NaMoTl2F6 (Fm-3m), +2% biaxial strain in the (111) plane
functional: DD-r2SCANH
theoretical band gap: 4.55 eV

Cd3HgS2Se2 (R3m, no. 160), under +2.25% shear between [0001] and [11-20]
functional: DFT (PBEsol)
energy relative to the unstrained cell: 0.569 meV/atom
shear stress: 0.306 GPa

In3Ga2AlN6 (Pmm2, no. 25)
functional: PET-OMat-S (machine-learned potential)
bulk modulus: 143 GPa

Hf3Ge3N8 (R-3m, no. 166), ε_biax = +1.5% in the (11-20) plane
functional: DFT (PBEsol)
static dielectric constant: 28.7